First-principles data

According to harmonic transition-state theory on RPBE//rev-vdW-DF2, SiBrCl2* → SiCl2* + Br* on the Si-terminated Mo3Si(110) surface has a 200 °C forward rate constant, log10(k/s⁻¹) of 9.4, a 300 °C forward rate constant, log10(k/s⁻¹) of 9.9, a 400 °C forward rate constant, log10(k/s⁻¹) of 10.4 and a log10 of the reverse reaction rate per site in s⁻¹ at unit coverages and 300 °C of 10.6.